| formula | symmetry | case | functional | result |
|---|---|---|---|---|
| ZrSSe | No. 10 | ultrathin sheet, 1 monolayer | HSE06+D3 | mean distance to the closest neighbouring atom 2.600 Å; out-of-plane distance between the outermost atoms 3.213 Å; lattice constant a 3.724 Å; b-axis lattice constant 6.440 Å |
| K2NiF4-type Ba₂ZrO₄ | - | Si_O (next to 1 Zr), 1-in-20 replacement | r²SCAN | energy of substitution 8.82 eV |
| Na₁₆Ba₆N | No. 229 | neutral Hᵢ, 46-site supercell, all Δμ = 0 relative to the elemental phases | r²SCAN | E_form -0.84 eV |
| W₄Mo₂C₃ | No. 8 | (010) surface, 13.5 Å thick layer | GGA-PBEsol | work function 4.59 eV |